Calculated properties

DD-PBE0 predicts that PbCd2STe2 [Imm2] ((001) plane strained biaxially by +1.5%) has a computed band gap of 1.60 eV.

PBEsol predicts that Zn2VSe4 [I-4] ((001) plane strained biaxially by +2.4%) has an electronic DOS in a window of about ±0.2 eV centered on the Fermi energy of 0.373 states/eV per atom, a spin polarization near the Fermi level of 99.38 %, a maximum spin magnetic moment on a single atom of 1.073 μB, a strain energy of 3.557 meV/atom and a half-trace of the in-plane stress tensor (compression negative) of 1.099 GPa.